Computed values

magnesium zinc telluride (MgZn₂Te₃) (Cc, no. 9), tellurium-on-zinc antisite defect (Te_{Zn}), crystallographic site 4a located at 0.0, 0.25, 0.5; r²SCAN+rVV10 with HSE06 band edges; ZPL energy for hole capture by the -1 charge state 1.47 eV; lattice relaxation energy for hole capture by the -1 charge state 0.70 eV; average phonon energy ⟨ħω⟩ for hole trapping at a defect of charge -1 12 meV; lower-bound estimate of the Huang–Rhys parameter S for hole trapping in charge state -1 60.1; classical barrier ΔE_b for non-radiative hole capture in the -1 charge state 0.21 eV; peak emission energy E_em for hole capture at charge -1 (if radiative) 0.77 eV